the reactant complex (RC) for the abstraction HfI4(g) + GeH3(g) → HfI3(g) + GeH3I(g) (doublet) was studied in ωB97M-V//ωB97X-D3(BJ) (remark: not checked against measurements; strong spin-orbit coupling is left out), where its enthalpy at 298 K relative to the separated reactants equals -26.8 kJ/mol. An ordered monolayer of the alkyne C20H38 (R-C≡CH → RCC* + ½ H2, R = octadecyl) on pristine (110) facet of Ta (4.35 molecules per nm², 1 per cell) was studied in rev-vdW-DF2 (remark: not checked against measurements), where its reaction energy per molecule (from the uncoated surface and the gas, negative if favourable) equals -5.39 eV, its reaction energy per area (from the uncoated surface and the gas, negative if favourable) equals -23.4 eV/nm² and its work function of the uncoated surface equals 5.04 eV. A scandium-for-tantalum substitution in Aurivillius-phase strontium bismuth tantalate (Cmc2_1) was studied in r2SCAN meta-GGA, where its Bader charge of the Sc atom (defect charge 0) equals 2.08 e and its Bader charge of the Sc atom (defect charge -2) equals 2.12 e. An O atom (neighbours Ga at 1.88 Å (which has 3 O), Ga at 1.88 Å (5 O), In at 2.13 Å (5 O); 3.28 Å from the defect) at an O vacancy holding one H (charge 0; as H on metal; the missing O was bonded to 2 Ga and 1 Zn; nearest metals Ga at 2.0 Å, Zn at 2.0 Å, Ga at 2.1 Å, Ga at 3.4 Å and Zn at 3.9 Å) in amorphous indium gallium zinc oxide with an atomic ratio of In:Ga:Zn = 1:3:2 was studied in r2SCAN meta-GGA (remark: not checked against measurements; a learned potential made the glass; this form is never the stable one in HSE06), where its isotropic ¹⁷O hyperfine coupling equals -70.2 MHz, its principal ¹⁷O hyperfine value (smallest in size) equals -60.9 MHz, its principal ¹⁷O hyperfine value (middle in size) equals -61.6 MHz and its principal ¹⁷O hyperfine value (largest in size) equals -88.1 MHz.